Calculated properties

At the hybrid DFT (HSE06) level, LaAu5 (space group F-43m, No. 216) shows a ΔH_f of -0.52 eV per atom. According to DFT-PBEsol, Y2ScAlO6 (space group R-3) has a static dielectric constant κ of 25.5.